r2SCAN predicts that the Σ49 (9-14)[11-2] symmetric tilt grain boundary in bcc Mo has a shortest Mo-Mo distance of 2.41 Å.
r2SCAN gives the (107)[010] symmetric tilt GB in C11b-structure MoSi2 a shortest Mo-Mo distance of 3.12 Å, a shortest Mo-Si distance of 2.48 Å and a shortest Si-Si distance of 2.25 Å.